First-principles data

| Compound | Space group | Functional | Formation energy per atom [eV per atom] |
|---|---|---|---|
| tetragonal SrCaPtAs | P4/nmm | DFT (PBE) | -0.85 |
| Ba2AuP | Cmcm | r2SCAN meta-GGA | -1.04 |
| monoclinic GeSiTe$_{3}$ | C2/m | vdW-DF3-opt2 | 0.05 |
| orthorhombic In$_{3}$SbSeS$_{2}$ | Pmm2 | r²SCAN+rVV10 | -0.49 |
| orthorhombic CsFe$_{2}$Te$_{3}$ | Cmcm | r²SCAN+rVV10 | -0.52 |
| hexagonal Nb$_{3}$Se$_{4}$ | P6$_{3}$/m | r2SCAN meta-GGA | -1.03 |
| rhombohedral Ba$_{2}$NbSbO$_{6}$ | R3 | r2SCAN meta-GGA | -2.68 |
| Zr2BeSiS | P-6m2 | r2SCAN meta-GGA | -1.18 |